| crystal | symmetry | functional | energy of formation [eV/atom] |
|---|---|---|---|
| S₄O₁₁ | #1 | HSEsol | -1.11 |